Computed values

| Crystal | Space group | Functional | Distance to the next valence band [eV] |
|---|---|---|---|
| AgZnF5 | P-1 | r²SCAN | 0.44 |
| Ca2TaN3 | Cmc21 | r²SCAN | 0.11 |
| K6BaCl8 | Fm-3m | r2SCAN+rVV10 | 0.00 |
| K3Tl3MgBr8 | R-3m | r2SCAN+rVV10 | 0.14 |
| NaGeO(AsO4) | C2/c | r²SCAN | 0.07 |
| Ca5V3O12F | P-1 | r²SCAN | 0.00 |
| Sr2GeI6 | R-3m | r2SCAN+rVV10 | 0.68 |
| Sr2CaAlO4F | Fmmm | r²SCAN | 0.03 |